We ran GGA-PBEsol on a B8 MgTe(11-20) slab (10.5 Å thick layer) and found that its ionization potential is 5.34 eV. When a thin (110)-oriented layer of ScNaCs2H6 (about 9 Å thick, with iodine in place of the outermost hydrogen) is calculated with optB88-vdW, the E_vac − E_F is 3.31 eV. We ran GGA-PBEsol on Lu incorporated on the Nb sublattice in L12 Ru3Nb (on 1 of 8 sublattice sites) and found that its near-Fermi-level density of states (DOS, window half-width ≈ 0.4 eV) is 1.147 states/eV per atom. We ran r2SCAN+SOC on a GaPd2Y(110) slab (space group Pnma) (7.6 Å thick layer) and found that its near-Fermi-level density of states (DOS, window half-width ≈ 0.2 eV) is 0.485 states/eV per atom. We ran PET-MAD-S 1.6 (machine-learned potential) on Mg4Se3S (space group R3m) and found that its shear modulus (VRH average) is 7.42 GPa, its aggregate Young's modulus Y (VRH) is 20.83 GPa, its mixing energy relative to MgSe and MgS in the I-43m structure is 0.437 meV atom⁻¹, its ν_H is 0.404, its polycrystalline P-wave velocity is 4.407 km s⁻¹ and its transverse sound velocity v_t of the polycrystalline aggregate is 1.766 km s⁻¹. We ran PET-OMat-S (machine-learned potential) on the (10-10) surface of Ta2W (space group P-3m1) (7.9 Å film) and found that its surface energy is 2.87 J/m². When KIrF6 (space group R-3m) is calculated with DFT-LDA, the net magnetic moment μ is 0.25 μB/atom. We ran HSE on neutral Ge on the Ru site in Ru2GeSi (space group Fm-3m) (supercell of 32 atoms) and found that its near-Fermi-level density of states (DOS, window half-width ≈ 0.4 eV) is 0.222 states/eV per atom.